LAK on r²SCAN geometries run on amorphous InGaZnO4 of low density (5.24 g/cm³), Zn atom (neighbours O at 1.88, 1.92, 2.03 and 2.16 Å; nearest metal In at 3.09 Å; 3.86 Å from the defect) at an O vacancy (charge +2; the missing O was bonded to 3 In and 1 Zn; nearest metals In at 2.4 Å, In at 2.6 Å, Zn at 2.8 Å, In at 3.2 Å and Zn at 3.3 Å) (remark: such values missed their lab check; a learned potential made the glass; includes a lasting rearrangement of the glass; the sign means little, as η is near 1) finished: quadrupole coupling C_Q of ⁶⁷Zn = 30.2 MHz, field-gradient asymmetry η = 0.98